First-principles data

compound  space group  theory  DOS near E$_F$ (about ±0.2 eV) [states/eV per atom]
tetragonal Ca$_5$Ga  P4/mmm, no. 123  r2SCAN  0.825